First-principles data

| compound | symmetry | case | functional | remark | result |
|---|---|---|---|---|---|
| RhMo | P4/mmm, no. 123 | -0.8% biaxial strain in the (001) plane | DFT-HSE06 | - | electronic DOS in a window of about ±0.2 eV centered on the Fermi energy 0.407 states/eV per atom; Fermi-surface average of v_F 8.965 10⁵ m/s |
| NbTa₂S₄ | Pm, no. 6 | - | DFT-PBEsol | - | electronic DOS in a window of about ±0.4 eV centered on the Fermi energy 0.386 states/eV per atom |
| C₁₇H₁₃F₃O₅S | P1̄, no. 2 | at 2 GPa | HISS | doubtful | conduction-band effective mass 3.17 m0 |
| AlMo₄GeC₂ | P6̄m2, no. 187 | +2.4% biaxial strain in the (10-10) plane | DFT-PBEsol | - | cell volume per atom 13.4 Å3/atom |
| SnIn₂Se | Pmm2, no. 25 | - | DFT-HSE06 | - | calculated band gap 0.00 eV |
| C₁₀H₈I₂N₂Pt | C2/c, no. 15 | at 2 GPa | TM | doubtful | conduction-band effective mass 2.49 m0 |
| K2ZnSe2 | Ibam | - | DFT-PBEsol | - | Voigt–Reuss–Hill shear modulus 10.84 GPa; aggregate Young's modulus Y (VRH) 28.22 GPa; Hill-averaged Poisson ratio 0.301; longitudinal sound speed in the polycrystalline material 3.308 km/s; v_t (polycrystal) 1.763 km/s |
| NaHTe | P21/m | - | DFT-PBEsol | - | Voigt–Reuss–Hill shear modulus 4.71 GPa; aggregate Young's modulus Y (VRH) 12.88 GPa; Hill-averaged Poisson ratio 0.368; longitudinal sound speed in the polycrystalline material 2.492 km/s; v_t (polycrystal) 1.137 km/s |
| Sn₄NbS₆Se₄ | P3m1, no. 156 | +3.6% shear strain between [11-20] and [1-100] | r2SCAN+D3(BJ) | - | electronic DOS in a window of about ±0.4 eV centered on the Fermi energy 0.172 states/eV per atom; strain-induced change in total energy 4.689 meV per atom; stress in shear 1.768 GPa |
| AuNa₂K₃O₂Te | P4̄m2, no. 115 | +1% biaxial strain in the (001) plane | DFT-PBEsol | - | cell volume per atom 26.9 Å3/atom |
| InFe₂Ti | P4/mmm, no. 123 | - | DFT-PBEsol | - | magnetic moment 0.19 Bohr magnetons per atom |
| Mn₂MgO₈ | P3̄m1, no. 164 | - | rVV10 | - | ΔE_f -1.63 eV atom⁻¹ |